Calculated properties

Zr3Se5 (P-1) (spin polarisation off) was studied in r²SCAN+rVV10, where its volume equals 24.1 Å³ per atom.
Within r2SCAN, Cs2SrSnI6 (P21/c) is found to have a calculated band-gap energy of 3.03 eV.
The (101) surface of Co3NiIr5Pt (Pm) was studied in r2SCAN, where its E_surf equals 2.29 J m-2.
C5N (R-3c) was studied in r²SCAN+rVV10, where its D_calc equals 2.15 g/cm^3, its ΔE vs. competing phases equals 127 meV per atom and its crystal binding energy relative to isolated atoms equals 7.11 eV per atom.
the BaMn2SbP(110) surface (I4mm) was studied in r2SCAN, where its E_surf equals 0.89 J m-2.
YAuRu2O6 (Cm) was studied in r2SCAN, where its site magnetic moment (max.) equals 1.36 Bohr magnetons, its μ_0M_s equals 0.08 T, its abs(P(EF)) equals 37 % and its energy advantage of parallel spin alignment over the best alternative arrangement equals -10 meV per magnetic atom.
Within r²SCAN+U, BaMnCrO6 (P21/m) is found to have a magnetic moment per atom of 0.00 Bohr magnetons per atom.
Within r2SCAN, CoNiSn (P63/mmc) is found to have a formation enthalpy of 0.02 eV per atom.
Within r2SCAN, Hf3Si5 (Cmcm) is found to have a formation enthalpy of -0.44 eV per atom.
CoMn2S3 (Immm) was studied in r²SCAN+rVV10, where its site magnetic moment (max.) equals 4.23 Bohr magnetons, its μ_0M_s equals 0.00 T and its energy advantage of parallel spin alignment over the best alternative arrangement equals -97 meV per magnetic atom.
Within r²SCAN+rVV10, RbTlS3 (P21) is found to have a compression modulus of 17 GPa.
Nb4P3 (I-43d) was studied in r2SCAN, where its volume equals 15.7 Å³ per atom.